First-principles data

amorphous In-Ga-Zn oxide (In:Ga:Zn = 3:1:1), O atom (bonded to 3 In at 2.05 to 2.09 Å), defect-free, quenched sample 5 by HSE06 on r2SCAN geometries (remark: such values missed their lab check; a learned potential made the glass) -> C_Q (e²qQ/h) of ¹⁷O 5.21 MHz
amorphous multicomponent oxide with In, Ga and Zn cations in a mole ratio of 2:1:3, O atom (bonded to 1 Ga and 3 Zn at 1.86 to 2.08 Å), no defects, quench #5 by HSE06 on r2SCAN geometries (remark: such values missed their lab check; a learned potential made the glass) -> C_Q (e²qQ/h) of ¹⁷O -2.56 MHz
amorphous multicomponent oxide with In, Ga and Zn cations in a mole ratio of 3:1:2, O atom (bonded to 2 In and 1 Ga; 2.56 Å from the defect) at an O vacancy (charge +2; the missing O was bonded to 4 In; nearest metals In at 2.3 Å, In at 2.4 Å, In at 2.5 Å, In at 2.6 Å and Ga at 3.5 Å) by DFT (r2SCAN) (remark: such values missed their lab check; a learned potential made the glass) -> C_Q (e²qQ/h) of ¹⁷O 5.67 MHz, EFG asymmetry parameter η 0.58
amorphous multicomponent oxide with In, Ga and Zn cations in a mole ratio of 2:3:1, O atom (bonded to 1 In, 2 Ga and 1 Zn; 3.85 Å from the defect) at interstitial H (charge +1; as a hydroxyl; nearest metals Ga at 2.4 Å, Ga at 2.6 Å, In at 2.7 Å, Ga at 2.8 Å and Ga at 3.0 Å) by HSE06 on r2SCAN geometries (remark: such values missed their lab check; a learned potential made the glass; the sign means little, as η is near 1) -> C_Q (e²qQ/h) of ¹⁷O -2.28 MHz
amorphous In-Zn-O with In:Zn = 2:1, O atom (bonded to 4 In; 3.13 Å from the defect) at an O vacancy holding two H (charge +2; as one H on metal and a hydroxyl; the missing O was bonded to 4 In; nearest metals In at 1.9 Å, In at 2.4 Å, In at 2.5 Å, In at 2.9 Å and Zn at 3.5 Å) by HSE06 on r2SCAN geometries (remark: such values missed their lab check; a learned potential made the glass; the sign means little, as η is near 1) -> C_Q (e²qQ/h) of ¹⁷O 2.64 MHz
amorphous In-Ga-O with In:Ga = 3:1, O atom (bonded to 4 In at 2.12 to 2.25 Å), no defects, quench #8 by DFT (r2SCAN) (remark: such values missed their lab check; a learned potential made the glass) -> C_Q (e²qQ/h) of ¹⁷O 3.08 MHz, EFG asymmetry parameter η 0.39
amorphous In-Ga oxide (In:Ga = 2:1), O atom (bonded to 2 In and 1 Ga; 2.95 Å from the defect) at an O vacancy (charge 0; the missing O was bonded to 2 In and 2 Ga; nearest metals In at 1.7 Å, Ga at 1.7 Å, In at 2.1 Å, Ga at 2.9 Å and Ga at 3.6 Å) by LAK on r2SCAN geometries (remark: such values missed their lab check; a learned potential made the glass; includes a lasting rearrangement of the glass) -> C_Q (e²qQ/h) of ¹⁷O 4.76 MHz
amorphous multicomponent oxide with In, Ga and Zn cations in a mole ratio of 1:4:1, O atom (bonded to 1 In, 2 Ga and 1 Zn; 3.22 Å from the defect) at interstitial H (charge +1; as a hydroxyl; nearest metals Ga at 2.4 Å, In at 2.7 Å, Ga at 3.0 Å, Zn at 3.1 Å and Ga at 3.4 Å) by HSE06 on r2SCAN geometries (remark: such values missed their lab check; a learned potential made the glass) -> C_Q (e²qQ/h) of ¹⁷O -1.81 MHz
amorphous Ga-Zn-O with Ga:Zn = 1:1, O atom (bonded to 1 Ga and 2 Zn at 1.84 to 1.92 Å), no defects, quench #6 by DFT (r2SCAN) (remark: such values missed their lab check; a learned potential made the glass) -> C_Q (e²qQ/h) of ¹⁷O 5.03 MHz, EFG asymmetry parameter η 0.54
amorphous In-Ga-Zn oxide (In:Ga:Zn = 2:1:2), O atom (bonded to 3 In and 1 Zn; 3.32 Å from the defect) at interstitial H (charge -1; as a hydroxyl; nearest metals In at 2.6 Å, Zn at 2.6 Å, Zn at 2.6 Å, In at 2.7 Å and In at 2.8 Å) by LAK on r2SCAN geometries (remark: such values missed their lab check; a learned potential made the glass; it may ionize in a larger cell; metals trap two of the electrons, and in HSE06 such forms are almost never as stable as charge +1) -> C_Q (e²qQ/h) of ¹⁷O 1.43 MHz
amorphous Ga-Zn oxide (Ga:Zn = 2:1), O atom (bonded to 3 Ga at 1.86 to 1.90 Å) (the higher in coupling of 2 such), defect-free, quenched sample 6 by DFT (r2SCAN) (remark: such values missed their lab check; a learned potential made the glass) -> C_Q (e²qQ/h) of ¹⁷O 6.27 MHz, EFG asymmetry parameter η 0.32
amorphous In-Zn oxide (In:Zn = 1:5), O atom (bonded to 1 In and 3 Zn at 1.97 to 2.13 Å) (the higher in coupling of 2 such), defect-free, quenched sample 6 by DFT (r2SCAN) (remark: such values missed their lab check; a learned potential made the glass) -> C_Q (e²qQ/h) of ¹⁷O 2.27 MHz, EFG asymmetry parameter η 0.44
amorphous multicomponent oxide with In, Ga and Zn cations in a mole ratio of 5:1:3, O atom (bonded to 1 In and 3 Zn; 3.11 Å from the defect) at an O vacancy (charge +2; the missing O was bonded to 2 In and 2 Zn; nearest metals In at 2.1 Å, Zn at 2.2 Å, In at 2.6 Å, Zn at 2.8 Å and In at 3.4 Å) by LAK on r2SCAN geometries (remark: such values missed their lab check; a learned potential made the glass) -> C_Q (e²qQ/h) of ¹⁷O 2.32 MHz
amorphous multicomponent oxide with In, Ga and Zn cations in a mole ratio of 1:3:2, O atom (bonded to 1 Ga and 3 Zn; 2.73 Å from the defect) at an O vacancy holding two H (charge +2; as one H on metal and a hydroxyl; the missing O was bonded to 1 Ga and 3 Zn; nearest metals Zn at 1.8 Å, Zn at 1.9 Å, Ga at 2.2 Å, Zn at 2.9 Å and Ga at 3.3 Å) by DFT (r2SCAN) (remark: such values missed their lab check; a learned potential made the glass) -> C_Q (e²qQ/h) of ¹⁷O 3.12 MHz, EFG asymmetry parameter η 0.84
amorphous In-Ga-Zn oxide (In:Ga:Zn = 1:2:1), O atom (bonded to 1 In and 2 Ga; 2.57 Å from the defect) at an O vacancy holding one H (charge +1; as H on metal; the missing O was bonded to 1 In and 2 Ga; nearest metals Ga at 1.7 Å, In at 2.7 Å, Ga at 2.9 Å, Ga at 3.0 Å and Zn at 3.1 Å) by LAK on r2SCAN geometries (remark: such values missed their lab check; a learned potential made the glass) -> C_Q (e²qQ/h) of ¹⁷O 5.23 MHz
amorphous InGaZnO4 of low density (5.24 g/cm³), O atom (bonded to 1 In, 1 Ga and 1 Zn; 2.62 Å from the defect) at an O vacancy with one H 2.8 Å away (charge -1; as H on metal; the missing O was bonded to 2 Ga and 2 Zn; the metals nearest to the vacant site are Ga at 1.5 Å, Ga at 1.6 Å, Zn at 2.5 Å, Zn at 2.8 Å and Ga at 3.6 Å) by LAK on r2SCAN geometries (remark: such values missed their lab check; a learned potential made the glass; metals trap two of the electrons, and in HSE06 such forms are almost never as stable as charge +1) -> C_Q (e²qQ/h) of ¹⁷O 4.90 MHz
amorphous In-Ga-O with In:Ga = 1:5, O atom (bonded to 3 Ga; to 1 In and 2 Ga without the defect; 3.76 Å from the defect) at an O vacancy with two H 4.0 and 5.8 Å away (charge +2; as one H on metal and a hydroxyl; the missing O was bonded to 3 Ga; the metals nearest to the vacant site are Ga at 2.1 Å, Ga at 2.2 Å, Ga at 2.6 Å, Ga at 2.8 Å and Ga at 3.0 Å) by DFT (r2SCAN) (remark: such values missed their lab check; a learned potential made the glass; includes a lasting rearrangement of the glass) -> C_Q (e²qQ/h) of ¹⁷O 5.87 MHz, EFG asymmetry parameter η 0.26
amorphous multicomponent oxide with In, Ga and Zn cations in a mole ratio of 10:1:1, O atom (bonded to 4 In; 3.85 Å from the defect) at interstitial H (charge +1; as a hydroxyl; nearest metals In at 2.6 Å, In at 2.6 Å, Zn at 2.7 Å, In at 2.8 Å and In at 3.3 Å) by HSE06 on r2SCAN geometries (remark: such values missed their lab check; a learned potential made the glass) -> C_Q (e²qQ/h) of ¹⁷O -2.56 MHz
amorphous multicomponent oxide with In, Ga and Zn cations in a mole ratio of 1:3:6, O atom (bonded to 2 Ga and 2 Zn; 3.46 Å from the defect) at interstitial H (charge +1; as a hydroxyl; nearest metals Ga at 2.4 Å, Zn at 2.6 Å, Zn at 2.6 Å, Ga at 2.8 Å and Zn at 3.1 Å) by HSE06 on r2SCAN geometries (remark: such values missed their lab check; a learned potential made the glass) -> C_Q (e²qQ/h) of ¹⁷O 3.44 MHz
amorphous multicomponent oxide with In, Ga and Zn cations in a mole ratio of 1:1:4, O atom (bonded to 1 In and 3 Zn at 1.95 to 2.29 Å), no defects, quench #5 by DFT (r2SCAN) (remark: such values missed their lab check; a learned potential made the glass) -> C_Q (e²qQ/h) of ¹⁷O -2.72 MHz, EFG asymmetry parameter η 0.22
amorphous multicomponent oxide with In, Ga and Zn cations in a mole ratio of 4:1:1, O atom (bonded to 3 In and 1 Zn; 2.39 Å from the defect) at two interstitial H from a split H2 (charge 0; as one H on metal and a hydroxyl; the metals nearest to either H are In at 1.8 Å, In at 2.6 Å, In at 2.6 Å, In at 2.6 Å and In at 2.7 Å) by LAK on r2SCAN geometries (remark: such values missed their lab check; a learned potential made the glass) -> C_Q (e²qQ/h) of ¹⁷O 3.90 MHz
non-crystalline In2O3, O atom (bonded to 4 In at 2.09 to 2.27 Å), no defects, quench #5 by HSE06 on r2SCAN geometries (remark: such values missed their lab check; a learned potential made the glass) -> C_Q (e²qQ/h) of ¹⁷O 3.25 MHz
amorphous In-Ga oxide (In:Ga = 1:1), O atom (bonded to 1 In and 2 Ga; to 2 In and 2 Ga without the defect; 3.06 Å from the defect) at interstitial H (charge +1; as a hydroxyl; nearest metals In at 2.5 Å, Ga at 2.7 Å, In at 2.7 Å, In at 2.8 Å and Ga at 2.9 Å) by LAK on r2SCAN geometries (remark: such values missed their lab check; a learned potential made the glass) -> C_Q (e²qQ/h) of ¹⁷O 3.16 MHz
amorphous In-Ga-O with In:Ga = 1:2, O atom (bonded to 2 In and 2 Ga; 3.54 Å from the defect) at interstitial H (charge -1; as a hydroxyl; nearest metals Ga at 2.3 Å, Ga at 2.5 Å, In at 2.5 Å, Ga at 2.9 Å and In at 3.0 Å) by HSE06 on r2SCAN geometries (remark: such values missed their lab check; a learned potential made the glass; metals trap two of the electrons, and in HSE06 such forms are almost never as stable as charge +1; includes a lasting rearrangement of the glass) -> C_Q (e²qQ/h) of ¹⁷O -2.16 MHz
amorphous multicomponent oxide with In, Ga and Zn cations in a mole ratio of 3:2:1, O atom (bonded to 2 In and 1 Ga at 1.83 to 2.13 Å) (the lower in coupling of 2 such), no defects, quench #5 by DFT (r2SCAN) (remark: such values missed their lab check; a learned potential made the glass) -> C_Q (e²qQ/h) of ¹⁷O 4.52 MHz, EFG asymmetry parameter η 0.36
amorphous In-Zn oxide (In:Zn = 1:3), O atom (bonded to 1 In and 3 Zn; 3.91 Å from the defect) at interstitial H (charge -1; as H on metal; nearest metals Zn at 1.6 Å, Zn at 2.4 Å, Zn at 2.4 Å, Zn at 2.7 Å and Zn at 3.2 Å) by HSE06 on r2SCAN geometries (remark: such values missed their lab check; a learned potential made the glass; usually not the lowest form at this charge; includes a lasting rearrangement of the glass) -> C_Q (e²qQ/h) of ¹⁷O -2.86 MHz
amorphous Ga-Zn-O with Ga:Zn = 5:1, O atom (bonded to 3 Ga; 3.18 Å from the defect) at interstitial H (charge -1; as a hydroxyl; nearest metals Ga at 2.4 Å, Ga at 2.5 Å, Ga at 2.9 Å, Ga at 3.0 Å and Ga at 3.2 Å) by LAK on r2SCAN geometries (remark: such values missed their lab check; a learned potential made the glass; metals trap two of the electrons; includes a lasting rearrangement of the glass) -> C_Q (e²qQ/h) of ¹⁷O 4.95 MHz
amorphous Ga-Zn-O with Ga:Zn = 1:5, O atom (bonded to 1 Ga and 2 Zn; 1.74 Å from the defect) at interstitial H (charge -1; as a hydroxyl; nearest metals Zn at 2.3 Å, Zn at 2.3 Å, Zn at 2.4 Å, Zn at 2.6 Å and Zn at 2.9 Å) by LAK on r2SCAN geometries (remark: such values missed their lab check; a learned potential made the glass; it may ionize in a larger cell; metals trap two of the electrons, and in HSE06 such forms are almost never as stable as charge +1; includes a lasting rearrangement of the glass) -> C_Q (e²qQ/h) of ¹⁷O 3.94 MHz
amorphous Ga2O3, O atom (bonded to 3 Ga; 1.53 Å from the defect) at interstitial H (charge -1; as a hydroxyl; nearest metals Ga at 2.4 Å, Ga at 2.4 Å, Ga at 2.6 Å, Ga at 2.6 Å and Ga at 2.6 Å) by DFT (r2SCAN) (remark: such values missed their lab check; a learned potential made the glass; metals trap two of the electrons; includes a lasting rearrangement of the glass) -> C_Q (e²qQ/h) of ¹⁷O 3.88 MHz, EFG asymmetry parameter η 0.39
amorphous Ga-Zn oxide (Ga:Zn = 1:2), O atom (bonded to 1 Ga and 3 Zn; 2.98 Å from the defect) at an O vacancy holding one H (charge +1; as H on metal; the missing O was bonded to 4 Zn; nearest metals Zn at 1.7 Å, Zn at 1.9 Å, Zn at 2.1 Å, Zn at 2.4 Å and Zn at 3.4 Å) by DFT (r2SCAN) (remark: such values missed their lab check; a learned potential made the glass) -> C_Q (e²qQ/h) of ¹⁷O -2.45 MHz, EFG asymmetry parameter η 0.65
amorphous In-Zn oxide (In:Zn = 1:2), O atom (bonded to 2 In and 2 Zn; 3.41 Å from the defect) at interstitial H (charge +1; as a hydroxyl; nearest metals Zn at 2.5 Å, Zn at 2.5 Å, Zn at 2.7 Å, Zn at 2.7 Å and In at 2.8 Å) by LAK on r2SCAN geometries (remark: such values missed their lab check; a learned potential made the glass) -> C_Q (e²qQ/h) of ¹⁷O -3.28 MHz
amorphous multicomponent oxide with In, Ga and Zn cations in a mole ratio of 1:1:2, O atom (bonded to 1 Ga and 3 Zn; 3.30 Å from the defect) at an O vacancy with one H 3.7 Å away (charge -1; as H on metal; the missing O was bonded to 2 Ga and 1 Zn; the metals nearest to the vacant site are Zn at 1.4 Å, In at 1.9 Å, Zn at 2.3 Å, Ga at 3.0 Å and Zn at 3.3 Å) by HSE06 on r2SCAN geometries (remark: such values missed their lab check; a learned potential made the glass; metals trap two of the electrons, and in HSE06 such forms are almost never as stable as charge +1; the sign means little, as η is near 1) -> C_Q (e²qQ/h) of ¹⁷O -2.95 MHz